Relaxed structures from a DFT study of interstitial O near the interface of Al2O3 on Ge(001)

They can include metastable forms and reference structures, such as a clean host or a free molecule. Learned potentials proposed many of the starting structures, and made any amorphous part.

A periodic cell (Al52Ge96H4O91, charge +1, net moment 1 μB), relaxed in HSE06:
243
Lattice="11.3521 0 0 0 11.3521 0 0.9681 0.4424 29.8057" pbc="T T T"
O 8.532 8.739 0.082
Ge 1.753 2.24 0.29
Ge 5.018 10.525 0.411
Ge 4.36 4.2 0.456
Ge 7.451 1.41 0.669
Ge 10.497 4.964 0.712
Ge 1.054 6.545 0.784
Ge 7.444 7.47 0.822
Ge 9.882 9.706 0.862
O 2.806 1.707 1.575
Ge 5.94 2.889 1.915
Ge 0.14 3.133 1.917
Ge 3.057 5.717 1.93
Ge 5.827 8.791 2.008
Ge 3.485 0.12 2.076
Ge 8.79 5.882 2.118
Ge 0.233 8.456 2.074
Ge 8.754 0.047 2.173
Ge 4.466 7.21 3.329
Ge 1.768 10.034 3.268
Ge 10.269 1.524 3.371
Ge 1.763 4.259 3.424
Ge 7.322 4.363 3.352
Ge 4.761 1.5 3.594
Ge 10.2 7.201 3.627
Ge 7.363 9.97 3.561
Ge 0.379 0.115 4.765
Ge 8.809 2.955 4.778
Ge 5.937 5.813 4.775
Ge 3.1 8.62 4.796
Ge 3.181 2.881 4.862
Ge 0.341 5.709 4.858
Ge 6.087 0.082 5.01
Ge 8.797 8.618 4.986
Ge 10.231 4.338 6.246
Ge 4.557 4.381 6.234
Ge 1.748 1.497 6.276
Ge 7.487 1.55 6.328
Ge 1.714 7.195 6.254
Ge 7.351 7.168 6.296
Ge 4.542 10.011 6.255
Ge 10.274 10.091 6.251
Ge 8.891 0.13 7.728
Ge 0.299 2.93 7.666
Ge 5.99 2.97 7.666
Ge 3.15 5.79 7.669
Ge 8.818 5.758 7.669
Ge 0.294 8.623 7.664
Ge 5.951 8.616 7.691
Ge 3.157 11.429 7.687
Ge 4.582 1.521 9.086
Ge 10.279 1.544 9.142
Ge 1.724 4.366 9.083
Ge 7.421 4.354 9.094
Ge 4.55 7.202 9.1
Ge 10.222 7.199 9.095
Ge 1.724 10.024 9.074
Ge 7.403 10.044 9.085
Ge 3.124 2.916 10.501
Ge 8.821 2.942 10.533
Ge 6.009 5.798 10.471
Ge 11.666 5.793 10.52
Ge 3.113 8.614 10.497
Ge 8.799 8.621 10.524
Ge 0.359 11.468 10.504
Ge 6.017 11.485 10.53
Ge 4.585 4.37 11.824
Ge 10.272 4.331 11.929
Ge 4.523 10.053 11.865
Ge 10.254 10.086 11.865
Ge 1.733 1.495 11.985
Ge 7.443 1.537 11.998
Ge 1.71 7.242 11.961
Ge 7.364 7.194 11.951
Ge 5.951 3.008 13.319
Ge 3.188 5.754 13.253
Ge 8.864 5.773 13.317
Ge 5.881 8.648 13.306
Ge 11.629 8.739 13.347
Ge 11.595 2.857 13.422
Ge 3.163 11.418 13.398
Ge 8.953 11.486 13.391
Ge 1.816 4.297 14.64
Ge 7.378 10.066 14.596
Ge 4.657 1.472 14.746
Ge 7.482 4.319 14.748
Ge 4.481 7.189 14.743
Ge 10.207 7.293 14.699
Ge 1.652 10.128 14.888
Ge 10.179 1.593 15.061
Ge 11.781 5.867 15.839
Ge 6.447 0.437 15.988
Ge 6.282 6.048 16.006
Ge 8.567 8.561 16.041
Ge 3.108 2.781 16.115
Ge 2.773 8.334 16.174
Ge 7.817 2.482 16.425
Ge 0.598 0.44 16.585
O 7.469 7.235 16.666
O 1.508 7.046 16.825
H 11.057 5.183 17.013
O 1.76 1.903 17.089
O 6.342 3.139 17.369
O 9.089 9.499 17.38
H 5.952 11.485 17.389
O 3.582 9.117 17.462
O 3.569 3.545 17.648
O 5.783 5.844 17.721
O 8.674 2.325 18.041
O 11.701 10.992 18.076
O 6.461 9.142 18.193
Al 5.217 4.233 18.411
Al 1.821 3.157 18.582
Al 0.976 6.751 18.596
Al 6.584 7.351 18.566
Al 4.771 9.17 18.693
O 1.673 5.085 18.803
Al 7.024 2.399 18.999
O 11.388 3.061 18.972
Al 8.348 9.364 18.991
O 5.78 1.238 19.178
O 1.248 8.327 19.165
O 10.735 6.202 19.324
O 8.132 7.572 19.384
Al 11.683 9.776 19.387
Al 9.847 2.22 19.543
O 5.044 7.674 19.578
O 6.557 3.936 19.719
O 4.339 4.789 19.831
O 10.052 9.157 19.83
O 4.441 10.392 19.918
Al 11.178 4.577 20.032
O 7.7 10.649 20.039
O 2.473 3.015 20.225
Al 6.015 11.275 20.209
O 8.094 1.892 20.344
Al 2.685 4.928 20.339
Al 9.773 7.43 20.33
O 10.246 0.698 20.547
O 9.747 3.735 20.674
O 1.342 10.696 20.687
Al 5.6 4.429 21.141
O 2.928 6.582 21.076
Al 3.083 10.481 21.083
O 1.039 4.968 21.273
Al 4.504 7.498 21.272
Al 8.518 11.659 21.353
Al 11.601 0.44 21.648
Al 8.395 3.115 21.616
O 5.635 6.128 21.693
O 11.142 7.373 21.712
O 8.753 6.977 21.811
Al 2.709 2.388 21.871
Al 1.372 6.613 21.922
O 3.442 0.657 21.999
O 3.496 8.997 21.993
O 6.26 11.533 21.972
O 4.543 3.301 22.055
O 6.23 8.514 22.101
O 0.955 1.89 22.315
O 7.24 4.213 22.321
Al 7.052 6.981 22.281
O 8.798 1.664 22.567
O 8.48 10.335 22.673
Al 4.903 0.608 23.043
Al 10.012 7.106 23.05
Al 6.747 9.859 23.113
O 11.257 10.889 23.149
O 2.559 3.246 23.491
O 1.693 6.699 23.579
Al 3.84 9.083 23.747
Al 4.279 3.457 23.805
O 5.103 10.386 23.845
O 7.371 6.439 23.947
Al 0.877 2.692 24.038
Al 9.745 10.25 23.962
Al 7.091 4.583 24.087
O 10.355 5.787 24.216
O 9.979 8.459 24.17
O 4.82 1.829 24.296
Al 8.851 1.829 24.281
O 4.43 7.609 24.347
O 10.277 2.89 24.403
O 7.362 2.762 24.548
O 5.284 4.776 24.507
O 2.577 10.034 24.627
Al 1.03 10.918 24.557
Al 12.097 5.931 24.712
O 7.115 9.111 24.834
O 9.014 11.562 24.983
O 1.287 1.24 25.053
O 0.834 4.242 25.158
Al 9.916 4.391 25.367
Al 4.889 6.357 25.403
Al 7.622 7.461 25.372
O 11.202 10.067 25.575
O 8.141 4.707 25.651
Al 10.69 8.268 25.928
Al 5.167 1.47 26.04
O 11.988 7.003 26.114
O 6.568 11.728 26.166
Al 7.296 3.233 26.305
Al 6.406 9.975 26.266
O 3.705 0.593 26.441
O 9.023 7.64 26.407
Al 3.231 10.163 26.353
O 6.318 6.874 26.464
O 2.728 3.114 26.633
Al 2.108 1.45 26.746
O 3.723 5.921 26.656
Al 8.386 11.672 26.717
O 5.655 2.976 26.793
O 8.503 2.138 26.887
Al 0.875 3.843 26.93
O 4.86 9.609 26.944
O 10.421 4.038 27.026
O 2.731 8.532 26.951
Al 2.103 6.869 27.237
O 1.678 10.987 27.217
O 7.901 9.965 27.317
Al 11.254 10.573 27.426
O 11.934 2.183 27.517
Al 3.405 4.413 27.532
O 10.687 8.915 27.644
O 9.977 11.745 27.562
Al 10.123 2.27 27.756
O 1.722 5.12 27.807
Al 8.961 8.667 27.935
Al 6.373 6.814 28.277
Al 3.854 8.616 28.416
O 6.265 5.19 28.91
O 2.508 7.333 28.949
O 7.971 7.482 28.906
H 5.553 10.45 28.873
O 2.652 1.359 28.982
O 5.206 7.768 29.045
Al 2.132 11.053 28.983
H 10.92 5.072 29.141
O 3.865 3.898 29.255
O 11.769 10.795 29.301
O 9.58 2.577 29.42
O 3.283 9.924 29.44
O 7.29 0.724 29.678

A periodic cell (Al104Ge192H8O181), relaxed in HSE06:
485
Lattice="11.3521 11.3521 0 -11.3521 11.3521 0 0.9681 0.4424 29.8057" pbc="T T T"
O -2.808 8.731 0.082
O 8.529 8.748 0.076
Ge 1.763 13.595 0.297
Ge -6.338 10.546 0.433
Ge 5.023 10.526 0.427
Ge -9.29 13.305 0.524
Ge -6.964 15.584 0.479
Ge 4.363 15.555 0.462
Ge -0.754 4.862 0.746
Ge -3.888 12.769 0.675
Ge 7.459 12.77 0.676
Ge -0.843 16.331 0.718
Ge 1.076 6.538 0.808
Ge -3.876 7.438 0.818
Ge 7.45 7.477 0.825
Ge 1.068 17.918 0.79
Ge -1.462 9.7 0.865
Ge -1.474 21.063 0.861
O 2.863 13.086 1.553
Ge 0.314 3.033 1.941
Ge -8.007 11.644 1.895
Ge -5.378 14.287 1.917
Ge 5.95 14.252 1.927
Ge 0.144 14.49 1.918
Ge 3.061 17.08 1.937
Ge 3.081 5.746 1.958
Ge -5.515 8.781 1.982
Ge 5.843 8.802 2.015
Ge -2.509 5.83 2.103
Ge 0.248 8.461 2.08
Ge 3.485 11.485 2.084
Ge -2.548 17.257 2.122
Ge 0.25 19.839 2.072
Ge -2.588 11.403 2.172
Ge 8.781 11.424 2.179
Ge -9.588 10.116 3.23
Ge -6.888 7.234 3.323
Ge 4.477 7.246 3.349
Ge 1.762 10.056 3.276
Ge -1.056 1.544 3.392
Ge -4.024 4.379 3.358
Ge -1.088 12.89 3.376
Ge 1.76 15.625 3.428
Ge -4.018 15.758 3.369
Ge 1.77 4.315 3.474
Ge -4.019 9.996 3.54
Ge -6.719 12.942 3.491
Ge -1.17 7.219 3.618
Ge 7.373 9.998 3.559
Ge 4.761 12.863 3.601
Ge -1.143 18.583 3.629
Ge -2.54 2.969 4.786
Ge -5.415 5.834 4.776
Ge -8.261 8.669 4.766
Ge 3.098 8.65 4.812
Ge -10.979 11.479 4.792
Ge 0.37 11.482 4.778
Ge -2.55 14.324 4.783
Ge -5.409 17.197 4.797
Ge 0.322 5.75 4.88
Ge -5.369 11.483 4.91
Ge 3.179 14.249 4.868
Ge -8.181 14.299 4.911
Ge 0.337 17.076 4.86
Ge -2.581 8.643 4.972
Ge 6.089 11.45 5.02
Ge -2.553 19.994 4.99
Ge -6.828 10.046 6.242
Ge -1.097 10.102 6.249
Ge 4.555 15.75 6.236
Ge 1.708 18.579 6.237
Ge -1.127 4.356 6.258
Ge -4.008 7.191 6.3
Ge 1.708 7.223 6.269
Ge 4.544 10.035 6.271
Ge -9.606 12.872 6.292
Ge -3.93 12.911 6.274
Ge 1.747 12.866 6.284
Ge 7.49 12.918 6.337
Ge -1.125 15.707 6.25
Ge -6.783 15.77 6.269
Ge -3.993 18.549 6.312
Ge -1.078 21.452 6.272
Ge 0.293 2.952 7.683
Ge -2.542 5.779 7.68
Ge 3.142 5.816 7.692
Ge -5.412 8.647 7.685
Ge 0.28 8.645 7.678
Ge 5.952 8.638 7.71
Ge -8.201 11.449 7.703
Ge 3.153 11.448 7.704
Ge -2.507 11.501 7.697
Ge 8.889 11.498 7.744
Ge -5.366 14.334 7.682
Ge 0.291 14.299 7.673
Ge 5.985 14.337 7.676
Ge -2.533 17.125 7.684
Ge 3.145 17.166 7.664
Ge 0.294 19.984 7.681
Ge -3.939 4.372 9.106
Ge 1.714 4.386 9.101
Ge -1.14 7.217 9.11
Ge 4.543 7.228 9.118
Ge 1.708 10.048 9.09
Ge -3.962 10.066 9.091
Ge 7.402 10.066 9.106
Ge -6.78 12.891 9.107
Ge -1.105 12.909 9.125
Ge 4.574 12.894 9.104
Ge -3.933 15.719 9.108
Ge 1.713 15.741 9.085
Ge -1.133 18.563 9.114
Ge 4.539 18.582 9.099
Ge 1.714 21.396 9.092
Ge -1.077 1.563 9.158
Ge 3.105 2.927 10.523
Ge 0.305 5.811 10.544
Ge -2.565 8.639 10.535
Ge 3.101 8.634 10.512
Ge 8.795 8.634 10.543
Ge 0.328 11.487 10.506
Ge -2.537 14.307 10.548
Ge 3.104 14.284 10.514
Ge 8.814 14.313 10.55
Ge -5.353 17.163 10.48
Ge 0.311 17.157 10.543
Ge 5.995 17.172 10.473
Ge 3.105 19.981 10.51
Ge 0.347 22.834 10.524
Ge -5.337 11.505 10.55
Ge 6.017 11.507 10.552
Ge 4.572 4.381 11.831
Ge 4.57 15.738 11.824
Ge -6.835 10.071 11.877
Ge -1.121 10.108 11.882
Ge 4.516 10.074 11.877
Ge 10.236 10.106 11.889
Ge 1.708 1.515 12.02
Ge -1.088 4.347 11.954
Ge -3.998 7.21 11.963
Ge 7.357 7.205 11.966
Ge 1.699 7.263 11.986
Ge -3.907 12.902 12.024
Ge 1.697 12.871 12.004
Ge 7.444 12.905 12.025
Ge -1.085 15.694 11.951
Ge 1.701 18.613 11.985
Ge -2.511 5.778 13.33
Ge 3.182 5.764 13.263
Ge -5.484 8.658 13.313
Ge 5.867 8.657 13.31
Ge -5.406 14.388 13.322
Ge 5.944 14.394 13.318
Ge -2.507 17.126 13.331
Ge 3.184 17.117 13.263
Ge 0.27 8.77 13.361
Ge -8.199 11.42 13.41
Ge 3.145 11.425 13.4
Ge -2.394 11.5 13.426
Ge 8.958 11.502 13.426
Ge 0.273 20.118 13.364
Ge 0.214 2.868 13.465
Ge 0.216 14.219 13.463
Ge -4.002 10.09 14.604
Ge 7.348 10.091 14.601
Ge 1.805 4.311 14.652
Ge -1.166 7.315 14.693
Ge -6.696 12.843 14.733
Ge 4.65 12.847 14.725
Ge 1.805 15.663 14.651
Ge -1.165 18.665 14.694
Ge 4.478 7.196 14.761
Ge -3.881 15.673 14.783
Ge 7.469 15.674 14.782
Ge 4.479 18.548 14.762
Ge 1.647 10.149 14.923
Ge 1.649 21.498 14.926
Ge -1.222 12.979 15.144
Ge 10.128 12.981 15.146
Ge 0.418 5.894 15.835
Ge 0.418 17.244 15.836
Ge -5.081 6.053 16.001
Ge 6.27 6.052 15.999
Ge -2.804 8.579 16.043
Ge 8.546 8.58 16.04
Ge -4.899 11.842 15.988
Ge 6.446 11.843 15.982
Ge -8.246 14.139 16.116
Ge 3.105 14.139 16.115
Ge 2.783 8.353 16.16
Ge 2.784 19.704 16.163
Ge -3.425 13.825 16.39
Ge 7.922 13.824 16.39
Ge 0.576 0.439 16.571
Ge 0.576 11.79 16.572
O -3.894 7.246 16.679
O 7.454 7.249 16.677
O 1.504 7.062 16.824
O 1.505 18.412 16.826
H -0.303 5.213 17.015
H -0.303 16.561 17.015
O 1.769 1.907 17.094
O 1.768 13.258 17.094
O -2.254 9.493 17.39
O 9.094 9.496 17.387
H -5.413 11.475 17.366
H 5.928 11.478 17.359
O -4.967 14.494 17.38
O 6.382 14.49 17.379
O -7.76 9.112 17.471
O 3.591 9.113 17.47
O 3.584 3.541 17.651
O 5.787 5.842 17.723
O 3.583 14.892 17.651
O 5.788 17.194 17.724
O 0.354 10.994 18.081
O -2.644 13.677 18.058
O 8.704 13.674 18.058
O 0.353 22.345 18.079
O -4.872 9.151 18.208
O 6.476 9.153 18.209
Al -6.101 15.571 18.403
Al 5.25 15.571 18.402
Al 6.6 7.349 18.548
Al 1.839 3.146 18.576
Al 0.985 6.751 18.587
Al -4.751 7.348 18.551
Al 1.839 14.498 18.576
Al 0.985 18.104 18.587
Al -6.565 9.172 18.692
Al 4.783 9.171 18.693
O 1.686 5.086 18.804
O 1.684 16.437 18.805
O 0.056 3.058 18.981
Al -3.001 9.361 18.996
Al 8.35 9.364 18.994
Al -4.303 13.755 18.979
Al 7.046 13.751 18.98
O 0.056 14.409 18.982
O 1.256 8.32 19.182
O -5.562 12.61 19.206
O 5.788 12.605 19.207
O 1.254 19.672 19.183
O -0.604 6.199 19.33
O -0.606 17.551 19.328
O -3.212 7.568 19.393
Al 0.341 9.775 19.379
O -3.212 18.922 19.387
Al 0.34 21.128 19.378
Al -1.487 13.57 19.54
Al 9.863 13.572 19.538
O -6.292 7.674 19.576
O 5.059 7.673 19.576
O -4.757 15.289 19.736
O 6.592 15.286 19.734
O 4.362 4.773 19.828
O -1.29 9.155 19.838
O 4.361 16.129 19.826
O -1.291 20.508 19.835
O -6.895 10.393 19.922
O 4.454 10.387 19.928
Al -0.156 4.573 20.03
O -3.64 10.649 20.05
Al -0.156 15.926 20.029
O 7.711 10.648 20.052
O 2.489 3.01 20.226
Al -5.323 11.283 20.213
Al 6.027 11.278 20.216
O 2.489 14.362 20.226
Al 2.704 4.923 20.328
Al -1.566 7.428 20.329
O -3.242 13.234 20.342
O 8.107 13.233 20.345
Al 2.704 16.275 20.329
Al -1.569 18.781 20.325
O -1.088 12.048 20.557
O 10.264 12.049 20.553
O -1.591 3.734 20.675
O 1.357 10.689 20.694
O -1.59 15.086 20.677
O 1.358 22.046 20.689
O 2.949 6.571 21.08
Al -8.255 10.478 21.08
Al 3.095 10.47 21.088
Al -5.738 15.774 21.138
Al 5.615 15.777 21.135
O 2.947 17.926 21.078
O 1.057 4.961 21.275
Al 4.521 7.491 21.264
Al -2.808 11.661 21.347
Al 8.547 11.662 21.347
O 1.057 16.313 21.274
Al 4.52 18.845 21.264
Al 11.621 11.79 21.648
Al -2.955 14.469 21.6
Al 8.399 14.468 21.601
O 5.645 6.12 21.698
O -0.192 7.366 21.717
Al 0.269 11.786 21.651
O 5.649 17.477 21.695
O -0.197 18.718 21.715
O -2.581 6.974 21.819
O -2.588 18.327 21.813
Al 2.722 2.389 21.872
Al 1.389 6.604 21.921
Al 2.724 13.739 21.871
Al 1.386 17.959 21.917
O -7.841 8.993 21.994
O 3.509 8.985 22.005
O -5.089 11.517 21.985
O 6.256 11.508 21.989
O -7.902 12.005 22.006
O 3.447 12.001 22.01
O -5.107 8.509 22.107
O 6.236 8.503 22.113
O -6.791 14.646 22.063
O 4.558 14.651 22.058
O 0.97 1.889 22.322
Al -4.284 6.976 22.28
Al 7.064 6.972 22.282
O 0.97 13.238 22.322
O -4.096 15.563 22.333
O 7.257 15.566 22.328
O -2.549 13.021 22.566
O 8.811 13.022 22.567
O -2.855 10.336 22.674
O 8.494 10.337 22.672
Al -1.329 18.453 23.048
Al -1.318 7.099 23.054
Al -4.593 9.865 23.105
Al 6.754 9.864 23.103
O 11.271 10.886 23.149
Al 4.901 11.943 23.056
Al -6.444 11.953 23.051
O -0.08 10.885 23.156
O 2.573 3.246 23.496
O 2.575 14.591 23.497
O 1.703 6.694 23.582
O 1.704 18.044 23.576
Al -7.498 9.077 23.747
Al 3.85 9.061 23.761
Al -7.059 14.804 23.809
Al 4.296 14.804 23.804
O -3.969 6.436 23.95
O -6.239 10.38 23.858
O 5.106 10.372 23.865
Al 0.895 2.689 24.046
Al -1.594 10.244 23.962
Al 9.756 10.249 23.958
Al 0.892 14.037 24.039
O -3.969 17.785 23.951
Al -4.25 15.93 24.093
Al 7.107 15.934 24.088
O -0.977 5.784 24.229
O -1.349 8.454 24.173
O -0.988 17.135 24.219
O -1.362 19.808 24.168
O -6.527 13.174 24.307
Al -2.493 13.178 24.277
O 4.83 13.174 24.302
Al 8.866 13.185 24.28
O -1.057 2.89 24.416
O 4.422 7.591 24.392
O -1.065 14.235 24.41
O 4.439 18.957 24.356
O 7.372 14.112 24.549
O -6.056 16.118 24.524
O 5.298 16.122 24.514
O -8.764 10.027 24.627
O 2.585 10.02 24.637
Al 1.043 10.912 24.563
O -3.985 14.104 24.557
Al 1.042 22.265 24.555
Al 0.767 5.922 24.723
Al 0.756 17.278 24.71
O -4.22 9.111 24.833
O 7.126 9.111 24.83
O 1.311 1.233 25.048
O -2.324 11.559 24.984
O 9.026 11.562 24.98
O 1.3 12.587 25.06
O 0.864 4.237 25.178
O 0.846 15.59 25.158
Al -1.42 4.391 25.382
Al 4.891 6.333 25.439
Al -3.716 7.46 25.37
Al 7.626 7.462 25.369
Al -1.427 15.738 25.368
Al 4.902 17.704 25.406
O -0.134 10.06 25.583
O -0.142 21.417 25.573
O -3.198 4.704 25.656
O -3.202 16.05 25.657
Al -0.639 8.255 25.934
Al -0.656 19.615 25.924
Al -6.177 12.814 26.049
Al 5.176 12.816 26.044
O 0.663 6.983 26.135
O 0.646 18.353 26.111
O -4.774 11.722 26.169
O 6.577 11.725 26.165
Al -4.936 9.969 26.263
Al 6.411 9.972 26.26
Al -4.049 14.575 26.31
Al 7.306 14.581 26.303
O -2.312 7.635 26.404
Al -8.112 10.159 26.352
Al 3.24 10.15 26.362
O 3.714 11.939 26.446
O -2.323 18.987 26.403
O -5.019 6.871 26.464
O 6.329 6.876 26.47
O -7.638 11.939 26.459
O 2.736 14.464 26.642
O 2.747 3.099 26.671
O 3.757 5.874 26.721
Al -2.955 11.666 26.716
Al 8.393 11.666 26.711
O 3.734 17.272 26.66
Al -9.243 12.795 26.752
Al 2.119 12.797 26.754
O -5.686 14.314 26.811
O 5.668 14.32 26.797
O -6.482 9.602 26.939
O -2.841 13.483 26.895
O 8.517 13.487 26.875
Al 0.884 15.191 26.93
Al 0.897 3.836 26.954
O -0.913 4.05 27.04
O 2.751 8.51 26.963
O 4.87 9.609 26.952
O -0.921 15.386 27.026
O 2.739 19.883 26.953
O -9.671 10.979 27.214
O 1.69 10.978 27.225
Al 2.112 18.222 27.238
Al 2.135 6.838 27.266
O -3.44 9.959 27.317
O 7.905 9.959 27.312
Al -0.088 10.567 27.431
Al -0.097 21.92 27.424
O 0.57 2.165 27.479
O 0.59 13.532 27.521
Al 3.409 15.767 27.538
Al 3.433 4.356 27.623
O -0.651 8.906 27.649
O -1.365 11.74 27.564
O 9.974 11.735 27.568
O -0.66 20.258 27.639
Al -1.221 13.619 27.758
Al 10.128 13.619 27.752
O 1.726 16.474 27.804
O 1.755 5.093 27.863
Al -2.379 8.66 27.934
Al 8.966 8.663 27.933
Al -4.964 6.812 28.276
Al 6.38 6.826 28.278
Al 3.865 8.616 28.431
Al 3.873 19.97 28.411
O -3.36 7.466 28.897
O 7.982 7.475 28.907
H -5.8 10.493 28.884
H 5.558 10.467 28.882
O -5.119 16.55 28.887
O 6.26 16.542 28.909
O 2.529 18.682 28.95
O 2.532 7.326 28.971
O -6.122 7.779 29.042
Al -9.226 11.038 28.979
Al 2.138 11.054 28.992
O -8.774 12.714 29.003
O 2.658 12.71 28.989
O 5.23 7.788 29.06
H -0.425 16.446 29.148
H -0.368 5.009 29.182
O 0.422 10.795 29.303
O 3.864 15.258 29.255
O 0.414 22.125 29.29
O 3.947 3.769 29.37
O -8.057 9.926 29.433
O 3.289 9.925 29.447
O -1.769 13.937 29.416
O 9.571 13.933 29.408
O -4.063 12.095 29.691
O 7.291 12.083 29.694
